Simulation summary

formula  symmetry  functional  result
thulium gold germanide TmAuGe  P6_3mc  r²SCAN  single-crystal elastic constant C11 189 GPa; single-crystal elastic constant C12 107 GPa; single-crystal elastic constant C13 62.0 GPa; single-crystal elastic constant C33 145 GPa; single-crystal elastic constant C44 62.2 GPa
MgIrPdAl intermetallic  F-43m  r²SCAN  single-crystal elastic constant C11 200 GPa; single-crystal elastic constant C12 156 GPa; single-crystal elastic constant C44 99.3 GPa
ruthenium phosphide Ru3P2  P-3m1  r²SCAN  single-crystal elastic constant C11 384 GPa; single-crystal elastic constant C12 221 GPa; single-crystal elastic constant C13 164 GPa; single-crystal elastic constant C33 302 GPa; single-crystal elastic constant C44 149 GPa; single-crystal elastic constant C14 -53.2 GPa
Cs2NaMnF6  I4/mmm  r2SCAN+U  single-crystal elastic constant C11 68.3 GPa; single-crystal elastic constant C12 18.5 GPa; single-crystal elastic constant C13 30.5 GPa; single-crystal elastic constant C33 74.4 GPa; single-crystal elastic constant C44 26.5 GPa; single-crystal elastic constant C66 13.2 GPa
Sn4SbAs2  I-42m  r2SCAN+rVV10  single-crystal elastic constant C11 65.4 GPa; single-crystal elastic constant C12 42.1 GPa; single-crystal elastic constant C13 26.4 GPa; single-crystal elastic constant C33 45.0 GPa; single-crystal elastic constant C44 2.9 GPa; single-crystal elastic constant C66 10.3 GPa
La2Ag4Zn3Al  P-4m2  r²SCAN  single-crystal elastic constant C11 101 GPa; single-crystal elastic constant C12 55.3 GPa; single-crystal elastic constant C13 74.5 GPa; single-crystal elastic constant C33 84.7 GPa; single-crystal elastic constant C44 23.7 GPa; single-crystal elastic constant C66 5.7 GPa
α-Zn2V2O7  -  r²SCAN  single-crystal elastic constant C11 57.0 GPa; single-crystal elastic constant C12 39.4 GPa; single-crystal elastic constant C13 39.4 GPa; single-crystal elastic constant C22 147 GPa; single-crystal elastic constant C23 74.5 GPa; single-crystal elastic constant C33 142 GPa
Y8Zn2In intermetallic  C2/m  r²SCAN  single-crystal elastic constant C11 104 GPa; single-crystal elastic constant C12 27.3 GPa; single-crystal elastic constant C13 22.9 GPa; single-crystal elastic constant C22 88.6 GPa; single-crystal elastic constant C23 23.2 GPa; single-crystal elastic constant C33 101 GPa